First-principles data

Compound, Space group, System, Method, Distance between the film's outermost nuclei [Å], Shortest distance between two atoms [Å]
monoclinic Rb₂HOCl, #11, "(100) slab, 12.5 Å film", HSE06, 10.32, 0.964
beta-RbSiH₃, -, "(010) slab, 13.4 Å film", r2SCAN, 13.22, 1.530